Computed values

With SOGGA11-X, we obtain for Fe2AsPSe2 (P21) (remark: doubtful: it includes the strain energy of another functional's geometry) an excess enthalpy over a mechanical mixture of P21/c FePSe and P21/c FeAsSe of 10.36 meV atom⁻¹.